First-principles data

compound & space group & method & remark & electron effective mass m* [m0] \\
\hline
monoclinic RhInBr6 & C2, No. 5 & r2SCAN+rVV10 & - & 2.13 \\
tetragonal Ga4SiGeTe2 & I-4, No. 82 & GLLB-SC & doubtful & 0.15 \\
monoclinic Tl3Cs2Br5 & C2/m, No. 12 & DFT (PBEsol) & - & 0.79 \\
rhombohedral SnMgGe2O6 & R3, No. 146 & DFT (LDA) & - & 0.30 \\
wolframite-type MoMgO4 & - & hybrid DFT (HSE06) & - & 1.70 \\
triclinic HgTeCl & P-1, No. 2 & r2SCAN+D3(BJ) & - & 0.20 \\
monoclinic Pb3BaO4 & Pm, No. 6 & MVS & - & 0.45 \\
monoclinic NiZn2Ba3O6 & C2, No. 5 & HISS & - & 0.54 \\
triclinic Hg2MgO3 & P1, No. 1 & rev-vdW-DF2 & - & 1.04 \\
tetragonal Bi2PtRuTi2 & I-42d, No. 122 & DFT (r2SCAN) & doubtful & 0.71 \\
orthorhombic CdZn3SSe2Te & Ima2, No. 46 & DFT (PBEsol) & - & 0.09 \\
2H-SnS2 & P-3m1 & TASK & - & 0.51 \\
tetragonal ordered AlP0.2Sb0.8 & I-4, No. 82 & DFT (r2SCAN) & doubtful & 0.34 \\
tetragonal SnCdK2S4 & I-42m, No. 121 & r2SCAN+D3(BJ) & - & 0.35 \\
Pd2GeO6 & C2/m & DFT (PBEsol) & - & 0.99 \\
rhombohedral Al3LaS6 & R3, No. 146 & DFT (r2SCAN) & - & 0.37 \\
tetragonal CdLiRbTe2 & I-4m2, No. 119 & hybrid DFT (HSE06) & - & 0.18 \\
monoclinic BiGa2Mg4SbN8 & Pm, No. 6 & sX-LDA & - & 0.16 \\
rhombohedral VCu3STe3 & R3m, No. 160 & DFT (LDA) & doubtful & 1.41 \\
tetragonal TaNa2CsSe4 & I-42m, No. 121 & DFT (PBEsol) & - & 0.91 \\
cubic InRhZrMg & F-43m, No. 216 & sX-LDA & - & 0.48 \\
trigonal BiMgBaH & P3m1, No. 156 & SCAN & - & 0.24 \\
monoclinic CsSbF4 & C2, No. 5 & DFT (PBEsol) & - & 1.45 \\
AlGaTe5 & I-4 & mTASK & - & 0.43 \\
monoclinic HfCu2Ba2S5 & C2/m, No. 12 & hybrid DFT (HSE06) & - & 0.48 \\
K2NaSbO4 & I-4 & hybrid DFT (HSE06) & - & 0.49 \\
Ga2Se5 & C2/m & HSE06+D3(BJ) & - & 0.20 \\
ScInS2 & R-3m & DFT (r2SCAN) & - & 0.87 \\
monoclinic RbKCs2Te4Se2 & Cm, No. 8 & SCAN & - & 0.47 \\
LiSnPbCl5 & P1 & DFT (PBEsol) & - & 0.68 \\
Ca2HgBr6 & C2/m & GLLB-SC & - & 0.49 \\
monoclinic Cd2Pb4Te3Se3 & C2, No. 5 & hybrid DFT (HSE06) & - & 0.17 \\